DFT results

1. one fluorine atom introduced into the amorphous Ru37Ta37N26 structure, averaged over structural models: r²SCAN (remark: not checked against measurements; a learned potential made the glass) ZPE correction to E_perm from F2 gas 0.02 eV
2. an extra N atom in amorphous Ta75Si25, mean over cells: r²SCAN (remark: not checked against measurements; a learned potential made the glass) ZPE correction to E_perm from N2 gas 0.00 eV